Computed values

## Na2O2 (sodium oxide) in Immm, orthorhombic
G0W0@r²SCAN, before the exciton results
calculated fundamental gap from G0W0 without electron–hole interaction: 5.93 eV

## RbMnSbAs in P4/nmm
the learned potential PET-OMATPES, at its own relaxed structure and not DFT's results
volume from machine-learning force field relaxation without DFT refinement: 30.78 Å^3/atom
formation energy after relaxation with a machine-learned potential only: -0.514 eV per atom
MLIP E_hull (MLIP-relaxed structure): 56 meV atom⁻¹

## CrNbO4 (chromium niobium oxide) in Cmmm, orthorhombic
r²SCAN+U+rVV10 results
heat of formation: -2.72 eV per atom

## RbLiZnCl4 (rubidium lithium zinc chloride) in I-4, tetragonal
r²SCANh results
calculated E_g: 6.38 eV